First-principles data

Calculations on the Li2TlAsS4 (100) surface (I-42m, #121) (9.9 Å thick layer) with HSE06 yield a calculated bandgap energy of 2.76 eV.
With HSE06, we obtain for Au_Rh (8-fold site) in Rh3NiZn4 (P4/mmm, #123) (1/12 substitution) (remark: doubtful) a density of states within about 0.4 eV of the Fermi energy of 0.311 states/eV per atom.
Calculations on C_i (q = 0) in LaRu (P63/mmc, #194) (32-atom supercell) with LDA (remark: doubtful) yield a density of states within about 0.4 eV of the Fermi energy of 0.663 states/eV per atom.
With r2SCAN, we obtain for a neutral Yb-on-Cd antisite (6-fold site) in YbCd2 (P63/mmc) (36-atom cell) (remark: doubtful) a density of states within about 0.4 eV of the Fermi energy of 3.711 states/eV per atom.